{"compound": "Hg2Li", "space_group": "P6_222", "method": "r2SCAN, for the best-conducting or the mean polarisation", "lowest plasmon excitation energy (polarization-averaged or polarized along the best-conducting direction) [eV]": 6.85}
{"compound": "P2S6Tb7", "space_group": "Fm-3m", "method": "r2SCAN, for the best-conducting or the mean polarisation", "lowest plasmon excitation energy (polarization-averaged or polarized along the best-conducting direction) [eV]": 1.78}
{"compound": "Al11Cu5Li16", "space_group": "I-43m", "method": "r2SCAN, for the best-conducting or the mean polarisation", "lowest plasmon excitation energy (polarization-averaged or polarized along the best-conducting direction) [eV]": 2.18}
{"compound": "CoGa2", "space_group": "P4/mmm", "method": "r2SCAN, for the best-conducting or the mean polarisation", "remark": "above a zero of ε1 at 1.79 eV that is too damped to count", "lowest plasmon excitation energy (polarization-averaged or polarized along the best-conducting direction) [eV]": 15.13}
{"compound": "BaPSbZn", "space_group": "P4/nmm", "method": "r2SCAN, for the best-conducting or the mean polarisation", "remark": "above a zero of ε1 at 2.12 eV that is too damped to count", "lowest plasmon excitation energy (polarization-averaged or polarized along the best-conducting direction) [eV]": 12.65}
{"compound": "Na3W2O7", "space_group": "Cmc21", "system": "wavelength: 633, thickness: 10", "method": "PBEsol, for the best-conducting or the mean polarisation", "lowest plasmon excitation energy (polarization-averaged or polarized along the best-conducting direction) [eV]": 1.67}
{"compound": "NiAs-type ScTe", "method": "r2SCAN+rVV10, for the best-conducting or the mean polarisation", "remark": "above a zero of ε1 at 2.02 eV that is too damped to count", "lowest plasmon excitation energy (polarization-averaged or polarized along the best-conducting direction) [eV]": 7.66}
{"compound": "Zr4AlC3", "space_group": "P63/mmc", "method": "r2SCAN+rVV10, for the best-conducting or the mean polarisation", "remark": "above a zero of ε1 at 0.97 eV that is too damped to count", "lowest plasmon excitation energy (polarization-averaged or polarized along the best-conducting direction) [eV]": 16.73}